| crystal | space group | method | bulk modulus [GPa] |
|---|---|---|---|
| YFeGe2 | P21/m | r2SCAN | 94 |
| cobalt pyrovanadate (Co2V2O7) | P21/c, no. 14 | r2SCAN+U | 109 |
| Ca3Zn2In | P4/mmm, no. 123 | r2SCAN | 37 |
| La2CuZnO6 | R-3 | r2SCAN | 165 |
| Ca5Al2 | Ibam, no. 72 | r2SCAN | 29 |
| BaSb2B4O12 | C2/c, no. 15 | r2SCAN | 86 |
| C18H16MnN5O4 | P-1, no. 2 | r2SCAN+rVV10 | 16 |
| BaPt5Ga2 | Immm | r2SCAN | 139 |
| MgIrPdZn | Pmmm, no. 47 | r2SCAN | 163 |
| ScRuCu2 | P4/mmm, no. 123 | r2SCAN | 149 |
| LaNi2Pt3 | P6/mmm, no. 191 | r2SCAN | 171 |
| Ca2Pt4Zn3In | P-4m2, no. 115 | r2SCAN | 105 |